Compound & Symmetry & System & Functional & Result \\
\hline
NbMoN$_2$ & P$\bar{6}$ & using the HfMoN$_2$ cell parameters & PBE & DOS near E$_F$ (about ±0.4 eV) 0.563 states/eV per atom \\
C14 TiZn$_2$ & P6$_3$/mmc & - & LDA & DOS near E$_F$ (about ±0.4 eV) 0.913 states/eV per atom; spin polarization near the Fermi level -10.64 %; highest spin magnetic moment among all atomic sites 0.765 μB \\
Ni$_2$AuSn & P4/mmm & - & LDA & DOS near E$_F$ (about ±0.4 eV) 0.632 states/eV per atom \\
ZrWGe4 & P2 & - & r²SCAN+SOC & DOS near E$_F$ (about ±0.4 eV) 0.325 states/eV per atom \\